DFT results

- hydroxylated bixbyite In2O3(111), with 3.4 bridging OH per nm², surface In atom (bonded to 5 O, and to O of the adsorbate; 1.4 Å below the adsorbate-free surface's top heavy atom; one of 2 alike) beside reacted hexafluoroacetylacetone (enol) (split into C5HF6O2 (on In) and H (on O)), coverage 0.56 per nm²: PBEsol ΔSCF on r2SCAN+rVV10 geometries (remark: its lab check passed, but had no case like this; its calibration, in a metal, may not carry over; other products may be lower) E_B(In 3d5/2) (adsorbate-free surface E_vac = 0, calibrated to one experimental line) 448.48 eV